Compound	System	Method	Remark	Energy relative to the bulk rutile (P42/mnm) phase without strain [meV per cation]	Energy of the equally strained crystal that it was cut from relative to the bulk rutile (P42/mnm) phase without strain [meV per cation]
self-supporting (001)-cut sheet of tetragonal anatase (I41/amd) TiO2 made up of 6 layers of cations	uncapped, biaxial strain: +2%	r2SCAN+rVV10	not checked against measurements; these methods wrongly put other TiO2 phases below rutile	453.3	22.2